{"formula": "ScNa3O3", "sg": "R-3c", "xc": "r2SCAN", "density [g/cm³]": 3.16, "cohesive energy [eV/atom]": 4.54}
{"formula": "ordered Cs0.5Na0.5ReO4", "sg": "P-3m1", "xc": "r2SCAN", "formation energy [eV/atom]": -2.01}
{"formula": "ZrCu2Br6", "sg": "P-3", "xc": "optB86b-vdW", "volume [Å³/atom]": 27.0}
{"formula": "Si3KrO6", "sg": "I4_1/amd", "xc": "r2SCAN", "net magnetic moment [μB/atom]": 0.00}